First-principles data

Within rev-vdW-DF2, acac* + NH3* → Hacac* + NH2* on Rh(100) (Hacac: acetylacetone (enol), acac: acetylacetonate) (remark: this method missed its lab check) is found to have an energy barrier measured from the isolated adsorbed reactants of 0.72 eV.